DFT results

Within DD-RSH-CAM, Al on Mo's site in 2H-MoTe2 (P63/mmc) (remark: this charge state isn't settled) is found to have a distance from the Al atom to its nearest neighbour, Te (charge +1) of 2.65 Å, a displacement of the Al atom from the lattice site (charge +1) of 0.95 Å, a distance from the Al atom to its nearest neighbour, Te (charge 0) of 2.68 Å, a displacement of the Al atom from the lattice site (charge 0) of 0.36 Å, a distance from the Al atom to its nearest neighbour, Te (charge -1) of 2.74 Å and a displacement of the Al atom from the lattice site (charge -1) of 0.07 Å.